DFT results

ScMo2AlC2 MAX phase
functional: r2SCAN, for the best-conducting or the mean polarisation
remark: above a zero of ε1 at 0.50 eV that is too damped to count
lowest plasmon excitation energy (polarization-averaged or polarized along the best-conducting direction): 21.66 eV

Li4(BH4)Cl3 (P6_3mc, no. 186)
functional: DFT-r2SCAN
ρ: 1.43 g/cc
cohesive energy (E_coh): 3.35 eV per atom

Hg3V2O8 (P2_1/c, no. 14)
functional: r2SCAN+rVV10
mean atomic volume: 15.1 Å³/atom

KAuO2 (Cmcm, no. 63)
functional: DFT-HSE06
calculated lowest direct bandgap: 3.85 eV
calculated Eg (with SOC): 3.36 eV
ρ: 5.65 g/cc
decomposition energy (negative if stable): -120 meV per atom
experiment: KAuO2 (Pmmm): density = 7.06 g/cm³ (X-ray powder diffraction)

Na2Sr(CO3)2 (R3, no. 146)
functional: DFT-r2SCAN
static dielectric constant: 7.0

LaPt3 (Pm-3m, no. 221)
functional: r2SCAN+rVV10
formation energy: -0.87 eV per atom

half-Heusler TaFeSb
functional: DFT-r2SCAN
formation energy: -0.18 eV per atom

CdSiP2 (I-42d)
functional: r2SCAN+rVV10 with independent particles and HSE06's gap
high-frequency dielectric constant ε∞ in the independent-particle approximation: 9.16
polarization anisotropy of the absorption onset: 0.01 eV
theoretical maximum solar cell efficiency for a film 500 nm thick: 6.1 %
absorption coefficient at 589 nm: 0.00 per μm